Calculated properties

r2SCAN predicts that La₄Y₂O₉ (space group C2/m, #12) has an effective mass of electrons of 1.27 m_e.